First-principles data

| Crystal | Case | Functional | Remark | Result |
|---|---|---|---|---|
| slab model of the orthorhombic Pbcn ZrO2 (110) surface (free-standing, 6 cation layers) | symmetry-restricted bare slab, Miller indices for a 5.0 × 5.6 × 5.2 Å cell | r2SCAN+rVV10 | the same calculation in HSE06 missed its lab check; the Pbcn crystal isn't quite a minimum; keeps its phase only while its symmetry is held; the k-mesh can miss a band edge | ionisation energy (from the bulk band edge, mean of both faces) 6.57 eV |
| low-cristobalite SiO2(101) (single-silanol coverage: 4.9 nm⁻²) | band of the symmetric C-H stretch of CH3 bonded to Si (3 modes per cell) at the reacting site before the step O-SiMe3* + Sn(NMe2)4 → O-Sn(NMe2)3* + SiMe3(NMe2) (earlier: SiMe3(NMe2) binds at O-H and loses NMe2 as HNMe2), computational cell 1.6 nm² in area | rev-vdW-DF2 | - | mean length of the stretching bonds 1.103 Å |